Compound, System, Functional, Force pulling the MgF back (at 55.77 fs) [eV/Å], Force pulling the MgF back (at 68.11 fs) [eV/Å], Force pulling the MgF back (at 83.94 fs) [eV/Å], Force pulling the MgF back (at 100.04 fs) [eV/Å]
"initially bare MgO(100), then modified (O replaced by 2 F: 2.8 per nm²)", "recoil ejection of MgF from the surface, kick along the outward normal to the group MgF as a whole with ligands that it shared with its neighbours, which has 3 Mg-F and 1 F-Mg bonds to the surface and whose Mg is outermost, 1.41 nm² cell at 0 K, one trajectory after a recoil of 15.66 eV", r2SCAN molecular dynamics, 2.73, 2.23, 1.48, 0.66